Computed values

Ga3Al2P3Sb2 (space group Imm2), -1% biaxial strain in the (001) plane; DFT-r2SCAN; largest Sb–ligand distance in the first coordination shell 2.642 Å; strain perpendicular to the (001) plane 0.903 %
In5SnSb3Te (space group P1), -2.4% uniaxial strain along [010]; DFT-r2SCAN; largest Sb–ligand distance in the first coordination shell 2.846 Å; average strain perpendicular to the loading direction 0.714 %
ScK2SbTe3S (space group Pm), -2.4% axial strain in the [001] direction; DFT-r2SCAN; largest Sb–ligand distance in the first coordination shell 3.208 Å; average strain perpendicular to the loading direction 0.616 %
GaIn4Sb5 (space group Imm2), biaxial ε∥ = -2.4%, (001) plane; DFT-r2SCAN; largest Sb–ligand distance in the first coordination shell 2.824 Å; strain perpendicular to the (001) plane 2.384 %